Simulation summary

tetragonal IrPtSn$_4$ (P4/mmm, no. 123) by HISS+SOC (remark: doubtful) → E$_{mix}$ (ref. PtSn$_2$ and IrSn$_2$, both Fm$\bar{3}$m) -45.67 meV per atom